First-principles data

At the LDA against the same mixture relaxed again level, TiSi2-type titanium digermanide (compare: mixture) shows a LDA energy relative to the mixture of competing phases of -54 meV/atom.

According to r2SCAN meta-GGA, Fe7N2 (space group C222_1, orthorhombic) has a largest site-resolved magnetic moment of 2.74 μB, a saturation magnetic polarisation J_s of 2.19 T, an absolute spin polarisation at the Fermi level of 36 % and a ferromagnetic stabilization energy relative to the lowest competing magnetic order of 63.5 meV per magnetic atom.

According to r2SCAN+U, K2FeGeSi2O9 (space group P-1, triclinic) (remark: the magnetic order is undecided) has a largest site-resolved magnetic moment of 3.15 μB, a saturation magnetic polarisation J_s of 0.24 T and a ferromagnetic stabilization energy relative to the lowest competing magnetic order of 0.0 meV per magnetic atom.

According to HSE06 hybrid DFT, beryllium difluoride (space group Cmcm, orthorhombic) has a computed energy band gap of 10.9 eV.